DFT results

Within DFT-r2SCAN, NiAuSb2 [P-3m1] is found to have a calculated density of 10.18 g cm⁻³, an energy above the lowest-energy combination of other phases of 12 meV atom⁻¹, a cohesive energy (E_coh) of 3.43 eV per atom and a DOS(EF) of 0.40 per eV per atom.

Within DFT-r2SCAN, HoOsSi [Pnma] is found to have a calculated density of 12.04 g cm⁻³, an energy above the lowest-energy combination of other phases of 15 meV atom⁻¹ and a DOS(EF) of 0.83 per eV per atom.